First-principles data

Crystal & Space group & Case & Functional & Remark & Result & experiment \\
\hline
orthorhombic RbHgScTe$_3$ & Cmcm & - & r²SCAN+rVV10 & - & V$_{zz}$ at the Hg nucleus -11.7 ×10²¹ V/m²; Hg quadrupolar asymmetry parameter η$_Q$ 0.86 & - \\
diamond cubic Si & - & substitutional strontium (SrSi) & hybrid DFT (HSE06) & - & transition level ε(0/+) measured from the VBM 0.43 eV; transition level ε(0/+) measured down from the CBM 0.72 eV; transition level ε(-/0) measured from the VBM 0.65 eV; transition level ε(-/0) measured down from the CBM 0.50 eV & Si (Fd-3m): defect level below the conduction band 0.62 eV (for Sr, donor), defect level below the conduction band 0.28 eV (for Sr, donor) \\
orthorhombic CeClF$_2$ & Cmcm & - & hybrid DFT (HSE06) & - & maximum magnitude of the atomic-sphere moment μ(Ce) 0.95 Bohr magnetons & - \\
amorphous Al0.9Si0.1O0.94N0.4 on GaN & - & - & DFT (r2SCAN) & a learned potential made the glass & density of the insulating layer 2.980 g/cm^3; ε$_∞$ of the gate dielectric 3.144 & - \\